crystal	theory	remark	valence offset (film less substrate) [eV]	conduction offset (film less substrate) [eV]
I-42d CuGaTe2(103) on I-42d CuAlTe2(103), fit 2	r²SCAN+rVV10	not checked against measurements	0.21	-0.74
F-43m CdS(110) on Cm ScAl3N4(010) [wurtzite (11-20)]	r²SCAN+rVV10 with HSE06 band edges	-	0.40	-2.53